Relaxed structures from a DFT study of SiH3N(CH3)2 adsorbed on Si-terminated PtSi(011) (axes b < a < c) precovered with 3.8 CH3 per nm²

They can include metastable forms and reference structures, such as a clean host or a free molecule. Learned potentials proposed many of the starting structures, and made any amorphous part.

A slab (C8H27NPt48Si49), relaxed in rev-vdW-DF2 with the first 48 atoms held:
133
Lattice="13.2958 0 0 -5.9615 11.8844 0 0 0 27.5" pbc="T T F"
Si 6.135 1.099 6
Si 12.101 1.52 6
Si 1.321 4.07 6
Si 7.286 4.491 6
Si -3.494 7.041 6
Si 2.472 7.462 6
Si 4.988 10.012 6
Si -2.342 10.433 6
Pt 3.877 0.831 6.859
Pt 8.06 2.352 6.859
Pt -0.938 3.802 6.859
Pt 3.245 5.323 6.859
Pt 7.544 6.773 6.859
Pt -1.569 8.294 6.859
Pt 2.729 9.744 6.859
Pt 6.912 11.265 6.859
Pt 10.164 0.376 7.21
Pt 1.167 1.826 7.21
Pt 5.35 3.347 7.21
Pt 9.648 4.797 7.21
Pt 0.535 6.318 7.21
Pt 4.834 7.768 7.21
Pt -4.279 9.289 7.21
Pt 0.019 10.739 7.21
Si 7.906 0.108 8.069
Si 10.422 2.658 8.069
Si 3.091 3.079 8.069
Si 5.607 5.629 8.069
Si -1.723 6.051 8.069
Si 0.793 8.601 8.069
Si 6.758 9.022 8.069
Si -4.021 11.572 8.069
Si 4.608 0.151 9.099
Si 7.124 2.701 9.099
Si -0.206 3.122 9.099
Si 2.31 5.672 9.099
Si 8.275 6.093 9.099
Si -2.505 8.643 9.099
Si 3.461 9.065 9.099
Si 5.977 11.615 9.099
Pt 0.567 0.984 9.958
Pt 4.866 2.433 9.958
Pt 9.049 3.955 9.958
Pt 0.051 5.405 9.958
Pt 4.234 6.926 9.958
Pt 8.533 8.376 9.958
Pt -0.58 9.897 9.958
Pt 3.719 11.347 9.958
Pt 6.939 0.476 10.268
Pt 11.181 1.961 10.272
Pt 2.127 3.443 10.27
Pt 6.371 4.927 10.263
Pt -2.691 6.416 10.267
Pt 1.543 7.905 10.255
Pt 5.8 9.382 10.257
Pt -3.26 10.872 10.27
Si 2.851 1.298 11.078
Si 8.937 1.646 11.083
Si -1.965 4.273 11.088
Si 4.13 4.614 11.078
Si 6.524 7.236 11.109
Si -0.696 7.588 11.114
Si 1.677 10.214 11.09
Si 7.801 10.542 11.092
Si -0.451 1.203 12.299
Si 5.511 1.625 12.298
Si 8.04 4.18 12.304
Si 0.697 4.579 12.291
Si 3.231 7.124 12.283
Si 9.194 7.574 12.292
Si -1.581 10.11 12.292
Si 4.348 10.553 12.292
Pt 0.894 6.886 13.013
Pt 5.187 8.348 13.022
Pt 10.5 0.97 13.073
Pt 1.539 2.385 13.065
Pt 5.699 3.936 13.063
Pt 10.026 5.372 13.062
Pt 2.397 9.306 13.15
Pt -3.924 9.88 13.086
Pt 0.388 11.316 13.099
Pt 3.567 0.404 13.155
Pt 7.819 1.883 13.163
Pt -1.258 3.381 13.177
Pt 3.014 4.836 13.161
Pt 7.241 6.356 13.209
Pt -1.805 7.835 13.213
Pt 6.663 10.79 13.154
Si 1.293 0.153 14.128
Si 3.802 2.7 14.136
Si 9.762 3.127 14.136
Si -1.006 5.689 14.13
Si 4.965 6.091 14.128
Si 7.464 8.642 14.105
Si 2.648 11.616 14.129
Si 0.131 9.054 14.154
C 0.904 0.326 15.966
C 4.146 2.468 15.985
C 9.314 3.366 15.955
H 8.586 4.187 16.038
C -0.594 5.502 15.963
C 4.619 6.343 15.963
H 3.85 10.577 16.035
C 3.007 11.28 15.951
H -0.08 0.8 16.099
H 0.246 4.803 16.088
H 3.701 6.934 16.097
H 4.186 1.401 16.245
H 5.112 2.926 16.244
H 9.221 7.692 16.268
H 8.861 2.458 16.376
H -0.309 6.483 16.373
H 5.47 6.874 16.417
H 2.121 10.832 16.427
H -5.07 11.218 16.441
H 9.234 0.323 16.478
H 1.667 0.949 16.457
H 10.209 3.621 16.544
H -1.462 5.121 16.521
H 4.495 5.374 16.469
H 3.351 2.952 16.573
H 7.257 9.051 16.915
H 9.59 6.219 17.196
C 9.228 7.254 17.284
N 7.888 7.276 17.855
H -3.338 7.829 17.891
C 7.329 8.614 17.932
H 6.315 8.588 18.358
H 7.797 4.735 18.45
H 7.947 9.301 18.546
Si 7.416 6.068 19
H 5.94 6.173 19.183
H 8.057 6.198 20.355
